Within r²SCAN+rVV10, the etch step F(g) → F (on its neighbour Si), with the surface's Si-Si parted (the first reaction of F• near the Ge-Si back bond of (*Ge)(*Si)(*SiF)GeF) on Si$_{0.5}$Ge$_{0.5}$(100)-(2×1), with one F on each dimer atom (near the site: one Si atom starts bonded to Si at 2.34, Si at 2.37, Si at 2.37, Ge at 2.40 Å, 1.22 nm² cell) (remark: one random arrangement of the alloy) is found to have an equilibrium length of the newly formed Si-F bond in the optimized product structure of 1.63 Å.